Simulation summary

Crystal & Space group & Method & Remark & Formation energy per atom [eV per atom] \\
\hline
CHf$_4$N$_4$Ti & R3m & r²SCAN & doubtful: it includes the strain energy of another functional's geometry & -1.83 \\